Calculated properties

* monoclinic Cu2RhSe4 (P2/m): DFT (PBEsol) θ_D from the mean sound velocity 258.4 K
* monoclinic CaIrB (C2/m): DFT (PBEsol) θ_D from the mean sound velocity 231.2 K
* Ca2MgPAs (Cmc21): r2SCAN meta-GGA θ_D from the mean sound velocity 391.4 K
* orthorhombic BaLaAs (Fmmm): r2SCAN meta-GGA θ_D from the mean sound velocity 183.4 K
* monoclinic Fe3CoB4 (Cm): PET-OMat-S (machine-learned potential) θ_D from the mean sound velocity 711.4 K
* monoclinic In3Ga2P5 (C2): PET-OMat-S+D3(BJ) (machine-learned potential) θ_D from the mean sound velocity 331.7 K
* orthorhombic Lu2PdCu (Pmc21): r2SCAN meta-GGA θ_D from the mean sound velocity 209.8 K
* rhombohedral BaPdZnAl (R3m): DFT (PBEsol) θ_D from the mean sound velocity 213.3 K